First-principles data

compound & symmetry & case & method & remark & result \\
\hline
SnWMoS6 & Cm & - & r2SCAN+rVV10 & doubtful: it includes the strain energy of another functional's geometry & ΔE_f -0.64 eV per atom \\
strontium tellurate (SrTeO4) & P2/c & (010) face, 12.1 Å thick & HISS & - & E_vac − E_CBM 2.50 eV \\